DFT results

Calculations on the (101) surface of RhNi4Al5 in P4/mmm (8.5 Å film) with HSE yield an E_vac − E_F of 4.22 eV.
With HSEsol, we obtain for the (10-10) surface of V3Cr3Ge2 in R32 (9.4 Å film) an E_vac − E_F of 4.22 eV.
Calculations on a GdCd₂(11-20) slab in P6/mmm (9.8 Å thick film) with GGA-PBEsol yield an E_vac − E_F of 3.98 eV.
Calculations on the (10-10) surface of NpIrSn in P-62m (19.0 Å film) with optPBE-vdW yield an E_vac − E_F of 3.53 eV.
Calculations on a (110) surface slab of Y₂NiIn (ca. 7 Å thick, in the ordered crystal's own setting) with rMS-RPBEl yield an E_vac − E_F of 3.24 eV.
Calculations on a La₂Cu₂O₅(100) slab in Pbam (10.8 Å thick film) with HSE yield an E_vac − E_F of 3.60 eV.
With r²SCAN, we obtain for a ZrTa₂Fe₃(110) slab in P4/mmm (8.6 Å thick film) an E_vac − E_F of 4.32 eV.
With r²SCAN, we obtain for Te substituting for Cl in a sheet of RuTlOCl4 (1 in 16) (remark: doubtful) an E_vac − E_F of 6.59 eV.
Calculations on a Ti₂Ni₃Si₄(110) slab in Cmce (9.4 Å thick film) with GGA-PBEsol yield an E_vac − E_F of 4.66 eV.
With r²SCAN+rVV10, we obtain for the (010) surface of Ti3Ru in Immm (6.7 Å film) an E_vac − E_F of 4.56 eV.
Calculations on Cl_Se (next to 1 Sn and 2 W) in a sheet of W₂SnS₄Se₂ (with 16.7% chlorine) with SCAN (remark: doubtful) yield an E_vac − E_F of 5.07 eV.
With BLYP, we obtain for a CdSn₃Se₄(110) slab in P4/mmm (14.7 Å thick film) an E_vac − E_F of 3.70 eV.
With r²SCAN, we obtain for a Zr₄Zn₂S(100) slab in C2/m (8.9 Å thick film) an E_vac − E_F of 3.64 eV.
With r²SCAN, we obtain for a C14 Laves phase BaMg₂(10-10) slab (5.7 Å thick film) an E_vac − E_F of 2.37 eV.
With GGA-PBEsol, we obtain for a Fe₃Pt₂Ni(110) slab in P4/mmm (3.7 Å thick film) an E_vac − E_F of 4.98 eV.
With GGA-PBEsol, we obtain for an AuZn₂Ga(110) slab in P4/mmm (9.8 Å thick film) an E_vac − E_F of 4.40 eV.
With GGA-PBEsol, we obtain for a Sc₂NbSi₂(101) slab in P4/mbm (13.0 Å thick film) an E_vac − E_F of 3.69 eV.
Calculations on an YAuSi(001) slab in Pnma (15.4 Å thick film) with optB88-vdW yield an E_vac − E_F of 3.42 eV.
With HSE, we obtain for a Sc₂Ru₃In(100) slab in Cmmm (8.8 Å thick film) an E_vac − E_F of 4.26 eV.
Calculations on the (010) surface of MgRuGa2 in P21/c (11.1 Å film) with GGA-PBEsol yield an E_vac − E_F of 4.55 eV.
With TASK, we obtain for a ScAu₃(100) slab in Pmmn (7.2 Å thick film) an E_vac − E_F of 3.90 eV.
Calculations on a MgPtGa₃(100) slab in I4mm (7.6 Å thick film) with HSE (remark: doubtful) yield an E_vac − E_F of 3.72 eV.
Calculations on a VNi₃(10-10) slab in P6₃/mmc (8.5 Å thick film) with HISS yield an E_vac − E_F of 4.94 eV.
With r²SCAN, we obtain for a Hf₂PtSi₂(100) slab in P4/mbm (12.6 Å thick film) an E_vac − E_F of 3.62 eV.